YHf2Rh3 (P4/mmm), (110) surface, 9.1 Å film
functional: DFT-PBEsol
E_surf: 1.6 J m⁻²

CaZrO3, (010) film, about 10 Å thick (on the ordered crystal's own axes), with Mg for the outermost Ca
functional: HISS
electron affinity (EA): 1.9 eV

(0 1 0)-oriented Mg₂ZnSi surface (#38), 11.7 Å film
functional: DFT-r2SCAN
DOS within ~0.2 eV of E_F: 0.333 states/eV per atom

YSc₂Pt₉ (#123), neutral platinum monovacancy (site 3 of 4), 24-atom cell, from the pure elements
functional: DFT-HSE06
remark: doubtful: it includes the strain energy of another functional's geometry
E_form: 2.5 eV

Co₃Se₄O₁₀Cl₂ (#12), indium substitutional on cobalt (site 1 of 2), 1 in 6
functional: DFT-r2SCAN
ΔE_sub: -0.2 eV

SrGa5 (P6/mmm), (11-20) surface, 9.1 Å film
functional: r2SCAN+SOC
computed bandgap: 0.0 eV

BaCoSi (#129), neutral barium monovacancy, 24-atom cell
functional: DFT-r2SCAN
remark: doubtful
net spin magnetic moment per cell: 2.849 μ_B

SrNa₂SeS (#12)
functional: DFT-HSE06
computed bandgap: 3.6 eV

(1 1 0)-oriented YZr₄Ru₅ surface (#123), 4.6 Å film
functional: DFT-HSE06
computed bandgap: 0.0 eV

ZrMnFeP₂ (#119), titanium substitutional on zirconium, 1 in 5
functional: DFT-PBEsol
ΔE_sub: 1.0 eV

(1 1 0)-oriented RuCoGa₂ surface (#225), 8.3 Å film
functional: DFT-HSE06
computed bandgap: 0.0 eV

(0 0 1)-oriented K₂TlBr₃ surface (#71), 7.0 Å film
functional: DFT-r2SCAN
electron affinity (EA): 1.2 eV

Cd₃Zn₃Te₂S₂Se₂ (#8)
functional: Stillinger-Weber (force field)
polycrystalline transverse sound velocity: 2.397 km s⁻¹
elastic-constant Debye temperature T_D: 268.7 K

LaCrP₂O₈ (#147), tin substitutional on phosphorus, 1 in 6
functional: DFT-r2SCAN
net spin magnetic moment per cell: 8 μ_B
maximum site-projected spin moment: 2.269 μ_B

AgGeAsO₅ (#15), neutral arsenic monovacancy, 32-atom cell, from the pure elements
functional: TM
remark: doubtful: it includes the strain energy of another functional's geometry
E_form: 7.1 eV

(11-20)-oriented ZnAlSbTe surface (#160), 8.7 Å film
functional: DFT-HSE06
electron affinity (EA): 3.5 eV